Computed values

## Ca₃LaFe₄C₄ [I4mm]
PBEsol results
min. optical phonon freq. at Γ (imag. as negative): 92.09 cm⁻¹

## PbSnSSe [R-3m], -3% biaxial strain in the (0001) plane
PET-MAD-S 1.6 (machine-learned potential) results
remark: without LO-TO splitting
highest Γ-point phonon frequency: 232 cm⁻¹

## HfSnS₂Te₂ [P3m1]
LDA (VWN) results
DOS within ~0.2 eV of EF: 0.531 states/eV per atom

## AlBN₂ [Pmc2₁], -1.2% biaxial strain in the (100) plane
PET-OMat-S (machine-learned potential) results
average volume per atom: 8.0 Å^3/atom

## RbCd4P2Bi [R-3m]
PBEsol results
min. optical phonon freq. at Γ (imag. as negative): 25.45 cm⁻¹

## LuAu₄In [Cmmm]
PBEsol results
calculated band gap Eg: 0.00 eV

## YTiAl₄ [F-43m], on the lattice of YScAl4
r2SCAN results
λ: 0.126
electronic mean free path ℓ at 300 K: 12.46 nm

## ordered Ti₂Sn₀.₅Ge₀.₅AsTe₂ [I-42m], at 1.5 GPa
r2SCAN+D3(BJ) results
DOS within ~0.4 eV of EF: 0.480 states/eV per atom

## ScIn₂Al [I-4m2]
LAK results
formation energy per atom: -0.26 eV/atom

## ordered PtS₀.₇₅Se₁.₂₅ [P3m1], +1% biaxial strain in the (0001) plane
rev-vdW-DF2 results
DOS within ~0.4 eV of EF: 0.239 states/eV per atom

## AuBiS2 [R-3m], -0.75% biaxial strain in the (0001) plane
WC results
E(ε) − E(0): 0.469 meV per atom
average in-plane stress (tensile positive): -0.343 GPa

## ordered Ga₀.₂₅Al₀.₇₅P₀.₇₅Sb₀.₂₅ [Cm], -3% uniaxial strain along [010]
PBEsol results
remark: doubtful: differences from other cells or methods may come from unequal k-meshes, smearings or other settings; without LO-TO splitting
highest Γ-point phonon frequency: 424 cm⁻¹